ZnGaInO₄ in P2/m, Li dopant on a Zn site adjacent to a missing O atom, Ga and Zn ordered in rows, charge +1, on the O site with 1 Zn at 1.98 Å and 3 In at 2.15 to 2.17 Å, atom: In with 5 O at 2.10 to 2.21 Å, 2.4 Å from the defect
functional: r2SCAN
ground-state partial charge on indium from Bader analysis: 1.87 e
change in In Bader charge relative to the perfect crystal: -0.07 e

bixbyite In2O3 in Ia-3, Hg on In's site, charge -1, on the In site with 6 O at 2.13 to 2.23 Å, atom: In with 6 O at 2.12 to 2.21 Å, 3.4 Å from the defect
functional: r2SCAN
ground-state partial charge on indium from Bader analysis: 1.94 e
change in In Bader charge relative to the perfect crystal: 0.00 e

clean InP(110) surface, surface In atom (bonded to 3 P, and to O of the adsorbate; 2.3 Å below the adsorbate-free surface's top heavy atom; one of 2 alike) beside reacted O3 (split into 3 × O (on In and P)), surface coverage 0.68 nm⁻²
functional: r²SCAN on r²SCAN+rVV10 geometries
remark: other products may be lower
initial-state Bader charge of In (no core hole): 1.08 e
net Bader charge of the core-ionized indium atom, core-hole charge included: 1.26 e
range (max − min) of In 3d5/2 shifts over like atoms in the initial-state approximation: 0.23 eV

single In atom on free-standing graphene with a 3-atom vacancy cluster (trivacancy), at its landing site
functional: r²SCAN+rVV10
Bader charge of In: 0.61 e
Hirshfeld magnetic moment of In: 0.00 Bohr magnetons
total spin moment M_tot: 0 Bohr magnetons
shortest In-C distance: 2.30 Å

lone indium atom on a free-standing one-layer 1T-PtSe₂ membrane with one missing Se atom in the top face, in its adsorbed configuration, reached from the upper face
functional: r²SCAN+rVV10
Bader charge of In: 0.55 e
Hirshfeld magnetic moment of In: 0.04 Bohr magnetons
total spin moment M_tot: 1 Bohr magnetons
shortest In-Pt distance: 2.96 Å